Computed values

Q: What does a fit to the RPA's screening (on r²SCAN's bands) give for Si3As4 (P-43m)?
A: The range-separation parameter is 1.24 Å⁻¹.

Task: estimate the a fit to the RPA's screening (on r²SCAN's bands) result for AuInTe2 (Ibam).
Answer: range-separation parameter 1.18 Å⁻¹

Q: What does a fit to the RPA's screening (on r²SCAN's bands) give for rock-salt magnesium sulphide?
A: The range-separation parameter is 1.28 Å⁻¹.

Task: estimate the a fit to the RPA's screening (on r²SCAN's bands) result for Sc2SeO6 (P212121).
Answer: range-separation parameter 1.46 Å⁻¹

Q: What does a fit to the RPA's screening (on r²SCAN's bands) give for GaMg₂SbO₆ (R3)?
A: The range-separation parameter is 1.45 Å⁻¹.

Task: estimate the a fit to the RPA's screening (on r²SCAN's bands) result for SrCuScTe3 (Cmcm).
Answer: range-separation parameter 1.22 Å⁻¹

Q: What does a fit to the RPA's screening (on r²SCAN's bands) give for Mg2ZnS3 (Cc)?
A: The range-separation parameter is 1.22 Å⁻¹.

Task: estimate the a fit to the RPA's screening (on r²SCAN's bands) result for CaPo (Fm-3m).
Answer: range-separation parameter 1.16 Å⁻¹

Q: What does a fit to the RPA's screening (on r²SCAN's bands) give for orthorhombic zinc germanium nitride (Pna2₁)?
A: The range-separation parameter is 1.42 Å⁻¹.

Q: What does a fit to the RPA's screening (on r²SCAN's bands) give for Zn₂SiS₄ (I-42m)?
A: The range-separation parameter is 1.27 Å⁻¹.

Q: What does a fit to the RPA's screening (on r²SCAN's bands) give for In₂Ca₂S₅ (P-3m1)?
A: The range-separation parameter is 1.22 Å⁻¹.

Q: What does a fit to the RPA's screening (on r²SCAN's bands) give for Zn3BeS4 (R3m)?
A: The range-separation parameter is 1.30 Å⁻¹.

Q: What does a fit to the RPA's screening (on r²SCAN's bands) give for Sc₂MgO₄ (Fd-3m)?
A: The range-separation parameter is 1.41 Å⁻¹.

Q: What does a fit to the RPA's screening (on r²SCAN's bands) give for AgZnInTe3 (Cm)?
A: The range-separation parameter is 1.15 Å⁻¹.

Q: What does a fit to the RPA's screening (on r²SCAN's bands) give for Ti₃Mg₂O₈ (P6₃mc)?
A: The range-separation parameter is 1.40 Å⁻¹.

Q: What does a fit to the RPA's screening (on r²SCAN's bands) give for Zn₃HgTe₄ (Pmn2₁)?
A: The range-separation parameter is 1.16 Å⁻¹.